hydroxylated anatase TiO2(001), with 4.7 terminal OH per nm², O atom (in C11H18OTi; bonded to C and Ti) of the adsorbed product of the step O-H* + O-Ti(C5Me5)(OMe)2* → (O)2Ti(C5Me5)(OMe)* + MeOH (earlier: Ti(C5Me5)(OMe)3 binds at O-H and loses OMe as MeOH), coverage 0.78 per nm² by r2SCAN ΔSCF on r2SCAN+rVV10 geometries (remark: its lab check passed, but had no case like this; the real surface's full reconstruction is left out; the product may have lower forms) → O 1s binding energy (referenced to the vacuum level of the adsorbate-free surface, calibrated to one measured line) 536.83 eV, O 1s BE shift from the substrate signal 1.18 eV, O 1s CLS in the initial-state approximation, relative to the substrate peak 0.32 eV, O 1s final-state shift vs. the substrate line 0.86 eV
lone Pb ad-atom on W(100) by r2SCAN+rVV10 (remark: the program warned about an electronic state; the slab's magnetism may be an artefact) → adatom–W bond length (shortest) at the lowest-barrier diffusion transition state 2.84 Å, Δz from the clean surface's topmost atom, at the saddle point of the hop with the lowest activation energy 2.22 Å, Bader partial charge at the lowest-barrier hop's transition state -0.08 e, abs(ms) of the adatom from Hirshfeld partitioning, saddle point of the lowest-barrier hop 0.00 Bohr magnetons
Si₂N₂O (disilicon dinitride oxide), N primary knock-on atom (PKA), sinoite lattice with c < b < a, 3-fold Si-coordinated site, cell size 200 atoms, temperature 0 K, [-0.17 1 -0.64] knock-on, 54° off the vector to a bonded neighbour, Si atom 1.0 Å ahead with a lateral offset of 1.4 Å, one simulation with 17.2 eV transferred to the struck atom by PBEsol on r2SCAN geometries (remark: not checked against measurements) → trajectory's peak potential energy above that of the defect-free crystal 13.64 eV
amorphous In-Zn oxide (In:Zn = 1:5), Zn atom (bonded to 4 O; 3.57 Å from the defect) (the lower in coupling of 2 such) at an O vacancy (charge 0; the missing O was bonded to 1 In and 3 Zn; nearest metals Zn at 1.7 Å, Zn at 1.7 Å, Zn at 1.7 Å, In at 2.5 Å and In at 3.4 Å) by LAK on r2SCAN geometries (remark: such values missed their lab check; a learned potential made the glass) → ⁶⁷Zn NQCC (C_Q) 16.1 MHz
fluorinated monoclinic HfO2(-111), with 18.3 F per nm², surface Hf atom (bonded to 3 O, 4 F and H; 2.2 Å below the adsorbate-free surface's top heavy atom) beside intact adsorbed trisilylamine, coverage 0.76 per nm² by r2SCAN on r2SCAN+rVV10 geometries (remark: the surface is metastable, as it has a lower form; a bond of the surface opens) → Bader effective charge of hafnium in the ground state 2.68 e
3C-SiC (F-43m), Ru on Si's site, 3C polytype, charge +1, spin 1/2, about D2d symmetry, nucleus: C with 3 Si at 1.90 to 1.92 Å and 1 Ru at 1.96 Å, 1.96 Å from the atom with the most spin, mean of 4 alike by HSE06 → A(¹³C) principal value (smallest in magnitude) -3.00 MHz, intermediate-magnitude principal value of the ¹³C hyperfine tensor -14.2 MHz, ¹³C hyperfine tensor eigenvalue with the largest absolute value -15.2 MHz, core-polarization correction to the ¹³C Fermi-contact hyperfine coupling -1.37 MHz
InP (indium(III) phosphide), K(In) center, RTA at 300 K, 1×10²⁰ cm⁻³ defects in the -2 charge state, K displaced from the lattice site on relaxation, without phonon–carrier scattering by PBEsol (partly with r2SCAN force constants) + T-matrix and Boltzmann transport (remark: the same calculation in r2SCAN missed its lab check on dopants that give free carriers; the defect's scattering is probably a little low) → phonon frequency at 50% thermal conductivity accumulation 0.71 THz, mean free path below which phonons carry 50% of the heat 600 nm
amorphous InGaZnO₄ with a surface OH density of 6.9 nm⁻², reaction O-H* + ZrCl4 → O-ZrCl3* + HCl (first ligand exchange), periodic cell with a 1.16 nm² cross section by r2SCAN+rVV10 (remark: one patch of a glass that a learned potential made) → calculated initial band gap Eg of the thin slab with its surface states 1.87 eV
V_N near the a-Al₂O₃/a-Si₃N₄ interface, a-Si₃N₄ side, 3.1 Å from interface 2, site with 3 Si nearest neighbors by HSE06 (remark: one site in one model; the carrier is trapped on other atoms nearby; this method missed its lab check) → 14N isotropic hyperfine interaction at the main spin-bearing atom, charge state +2 30.8 MHz
non-crystalline In–Ga–Zn oxide with [In]:[Ga]:[Zn] = 1:2:1, O atom (neighbours Ga at 1.94 Å (which has 5 O), Zn at 2.02 Å (4 O), Ga at 2.03 Å (4 O), In at 2.31 Å (4 O); 1.83 Å from the defect) at an O vacancy with one H 3.8 Å away (charge 0; as H on metal; the missing O was bonded to 1 In and 2 Ga; the metals nearest to the vacant site are In at 1.5 Å, Ga at 1.8 Å, Zn at 2.3 Å, Ga at 2.8 Å and Zn at 3.7 Å) by r²SCAN (remark: not checked against measurements; a learned potential made the glass; this form is never the stable one in HSE06) → ¹⁷O a_iso -41.0 MHz, ¹⁷O HFC tensor principal value of least magnitude -27.3 MHz, intermediate-magnitude ¹⁷O A-tensor principal component -27.4 MHz, principal value of A(¹⁷O) with the largest magnitude -68.2 MHz
Al(CH₃)F₂* → AlF₂* + CH₃* on aluminum-terminated D0₂₃-phase ZrAl₃(110) by harmonic transition-state theory on optB88-vdW//rev-vdW-DF2 (remark: the same calculation in rev-vdW-DF2 missed its lab check on barriers) → log10 of the forward rate constant in s⁻¹ at 200 °C 8.0, log10 of the forward rate constant in s⁻¹ at 300 °C 8.9, log10 of the forward rate constant in s⁻¹ at 400 °C 9.5, log10(k_rev/s⁻¹) at 300 °C, per site at unit coverages 12.4, log10 γ at 300 °C, γ = reaction probability per gas-surface collision 0.0
surface step Ni(CH₂CHCH₂)₂(ads) → Ni(CH₂CHCH₂)(ads) + CH₂CHCH₂(ads) on Ni/Si-terminated NiSi(111) with a preadsorbed N(CH₃)₂ coverage of 2.6 nm⁻², simulation cell of 1.16 nm² in the surface plane by harmonic transition-state theory on r2SCAN+rVV10//rev-vdW-DF2 (remark: the same calculation in rev-vdW-DF2 missed its lab check on clean surfaces' barriers; the layer rearranges into a higher form than its reference, and a lower one may exist; any barrier to entering the layer is left out; no saddle was found on the path; may be too fast, as any rise to the separated fragments isn't counted) → log10 γ (reaction probability per gas-phase collision with the surface, no blocking by the layer, 300 °C) 0.0